Simulation summary

| Compound | Space group | System | Method | Remark | Result | measured |
|---|---|---|---|---|---|---|
| monoclinic C5TiZr4(100) slab | C2/m, monoclinic | film thickness 4.7 Å | r²SCAN | - | calculated band gap 0.0 eV | - |
| trigonal AsGaIn3N3(11-20) slab | P3m1, trigonal | film thickness 7.1 Å | r2SCAN+rVV10 | doubtful: it includes the strain energy of another functional's geometry | surface energy 0.7 J/m² | - |
| WO3 | P4/nmm | neutral W vacancy, 32-atom cell, W-rich | PBE | doubtful | formation energy 17.5 eV | - |
| tetragonal lithium cyanamide (Li2CN2) | I4/mmm, tetragonal | - | PBE | - | lattice constant a 3.700 Å; lattice constant c 8.725 Å; density 1.499 g/cm³; mean distance to the nearest neighbour 1.573 Å; shortest distance between two atoms 1.237 Å | a = 3.69, c = 8.67 Å (tetragonal), density 1.51 g/cm³ (tetragonal) |
| barium monosilicide (BaSi) | - | (100)-oriented slab, approximately 8 Å thick | PBE | - | work function 3.1 eV | - |
| tetragonal Al3AsSb2 | P-4m2, tetragonal | neutral aluminum self-interstitial (Al_i), 24-atom host supercell, chemical potentials taken from the elemental phases | RPBE | doubtful: it includes the strain energy of another functional's geometry | formation energy 2.3 eV | - |
| gamma-copper(I) bromide(110) slab | - | film thickness 10.1 Å | r²SCAN | - | calculated band gap 1.4 eV | bulk CuBr (F-43m): band gap 3.08 eV (direct) |
| CuPt-ordered AsGa2P(11-20) slab | R3m, rhombohedral | film thickness 9.7 Å | PBEsol | doubtful: it includes the strain energy of another functional's geometry | surface energy 0.8 J/m² | - |
| orthorhombic AlGaInSb3(100) slab | Imm2, orthorhombic | film thickness 8.9 Å | PBEsol+D3 | - | calculated smallest direct gap 0.716 eV | - |
| monoclinic C5Mo2Ta3 | C2/m, monoclinic | substitutional niobium impurity at the tantalum site (Nb_Ta) (site 1 of 2), site fraction 1/9 | LDA | doubtful: it includes the strain energy of another functional's geometry | substitution energy 0.1 eV | - |
| monoclinic Ga2InN3 | Cm, monoclinic | substitutional aluminum impurity at the indium site (Al_In) (site 1 of 2), site fraction 1/4 | PET-OMat-S (machine-learned potential) | - | substitution energy -2.9 eV | - |
| monoclinic Ga3SSe2 | Cm, monoclinic | two-dimensional structure, 1 layer thick | PBE+D3(BJ) | - | mean distance to the nearest neighbour 2.418 Å; height between the outermost atoms 4.927 Å; lattice constant a 3.727 Å; lattice constant b 19.29 Å | - |
| Y2InN3 | I4/mmm | neutral N vacancy (next to 1 In and 5 Y), 30-atom cell, from the pure elements | PBEsol | doubtful | formation energy 2.9 eV | - |
| orthorhombic CuHf2LiSe5 | Cmcm, orthorhombic | - | MACE-MPA-0+D3(BJ) (machine-learned potential) | - | bulk modulus 47 GPa | - |
| GaAlSbAs | Pm | - | PBE+D3(BJ) | - | bulk modulus 60 GPa | - |
| trigonal Mo2S2SeTe | P3m1, trigonal | neutral vacant sulfur site (Va_S) (site 2 of 2), periodic cell with 24 atoms | PBE+D3(BJ) | doubtful | net spin moment of the cell 0.140 μB; largest spin moment on one atom 0.044 μB | - |